Calculations on GePbTe4 [I422] (under biaxial strain of +1% in the (001) plane) with DFT-LDA yield a density of states within about 0.2 eV of the Fermi energy of 0.224 states/eV per atom, an E_strained − E_unstrained of 1.496 meV atom⁻¹ and a mean in-plane normal stress in the tension-positive convention of 0.859 GPa.
With PET-MAD-S 1.6 (machine-learned potential), we obtain for SSeTe2Zn4 [P-42m] a K_0 of 55 GPa.
Calculations on GeMgMn [P4/nmm] with DFT-LDA yield a calculated bandgap of 0.0 eV.
With r2SCAN meta-GGA, we obtain for Cu2Sr [Fd-3m] a density ρ of 6.128 g cm⁻³, an average nearest-neighbor distance of 2.898 Å, a cell parameter a of 7.750 Å and a mean distance d_avg of the 6 nearest atoms from the Cu site of 2.740 Å.
Calculations on SnTa5 [Cmmm] with HSE06 hybrid DFT yield a K_0 of 197 GPa.
Calculations on As4CsMg3RbSi [P2] with DFT (PBEsol) yield a mean atomic volume of 27 A^3/atom.
Calculations on Ag2ZnGeTe4 [I-42m] with DFT (PBEsol) yield a density of states within about 0.2 eV of the Fermi energy of 0.133 states/eV per atom.
Calculations on Ni5PdV2 [I4/mmm] with DFT (PBEsol) yield a density of states within about 0.4 eV of the Fermi energy of 1.129 states/eV per atom, a degree of spin polarisation around E_F of 57.66 %, a Voigt–Reuss–Hill shear modulus of 101.0 GPa, a polycrystalline Young's modulus (Hill) of 263.9 GPa, a highest Γ-point phonon frequency of the simulation cell of 293.7 1/cm and a largest local spin magnetic moment μ_spin of 0.928 Bohr magnetons.
With WC, we obtain for CdMg2Zr2 [I4/mmm] a wavenumber of the lowest-lying optical phonon at the Brillouin zone centre (negative if imaginary) of 99.83 1/cm.
Calculations on CV2 [P-3m1] with SCAN yield a density of states within about 0.2 eV of the Fermi energy of 0.428 states/eV per atom.
With DFT (PBEsol), we obtain for AlBLi2Se4 [I-4] a K_0 of 47 GPa.
With DFT (PBEsol), we obtain for YScIn2N4 [R-3m] a single-crystal elastic constant C13 of 98.36 GPa, a single-crystal elastic constant C33 of 328.7 GPa, a single-crystal elastic constant C44 of 75.89 GPa, a ν_H of 0.278, a polycrystalline longitudinal sound velocity of 6.705 km s⁻¹ and a transverse elastic wave velocity in the polycrystal of 3.720 km s⁻¹.
With HSE06+D3(BJ), we obtain for BiI2O2Sc [P4mm] a single-crystal elastic constant C33 of 43.85 GPa, a single-crystal elastic constant C44 of 11.01 GPa and a ν_H of 0.269.
Calculations on O6Ru2Sr [P-31m] with r2SCAN meta-GGA yield a ΔH_f of -1.6 eV per atom.
With SOGGA, we obtain for Hg2OS [Cm] a ΔH_f of -0.2 eV per atom.
With evGW0@r2SCAN, we obtain for CdLiNaO2 [C2/m] (+2.25% biaxial strain parallel to (001), zero out-of-plane strain) a calculated lowest direct bandgap of 2.655 eV.
Calculations on ordered AlP0.4As0.6 [I-4m2] (pressure: 1.5 GPa) with PET-MAD-S 1.6 (machine-learned potential) yield a mean atomic volume of 22 A^3/atom.
Calculations on RhTi2 [I4/mmm] (uniaxial [001] strain of -3%) with r2SCAN meta-GGA (remark: without LO-TO splitting) yield a top zone-centre optical mode of 357 1/cm.
Calculations on Ti3Cu2 [I4/mmm] with EAM (force field) yield a Voigt–Reuss–Hill shear modulus of 34.45 GPa, a polycrystalline Young's modulus (Hill) of 93.33 GPa, a single-crystal elastic constant C11 of 116.2 GPa, a single-crystal elastic constant C12 of 99.40 GPa, a single-crystal elastic constant C13 of 101.2 GPa and a single-crystal elastic constant C33 of 129.6 GPa.
Calculations on BeGeNa2S2Se2 [C2] with DFT-LDA yield an E_mix (ref. Na2BeGeSe4 and Na2BeGeS4, both I-4) of 3.056 meV atom⁻¹.
Calculations on BIn2P3 [I-4m2] (uniaxial [001] strain of -1.5%) with SOGGA yield an E_strained − E_unstrained of 1.491 meV atom⁻¹ and an applied uniaxial stress (σ > 0 for tension) of -1.544 GPa.
Calculations on wurtzite beryllium sulphide with rVV10 yield a highest Γ-point phonon frequency of the simulation cell of 591.2 1/cm.
With RPA@PBEsol, we obtain for Co2ZnZr [Fm-3m] (remark: doubtful: it includes the strain energy of another functional's geometry) a ΔH_f of -0.2 eV per atom.
Calculations on MgSeTe4Zn4 [Imm2] (fixed CdZn4SeTe4 cell) with r2SCAN meta-GGA (remark: without LO-TO splitting) yield a top zone-centre optical mode of 268 1/cm.